First-principles data

Task: estimate the DFT (r2SCAN) result for Pt5Sn [C2/m, #12].
Answer: optical reflectivity R at 450 nm 57 %, optical reflectivity R at 550 nm 64 %, optical reflectivity R at 633 nm 66 % and optical reflectivity R at 650 nm 66 %

Task: estimate the r2SCAN+rVV10 result for YAgNpS4 [Imma, #74].
Answer: average Ag Bader charge 0.51 e, average Y Bader charge 2.02 e, average Np Bader charge 2.04 e and average S Bader charge -1.14 e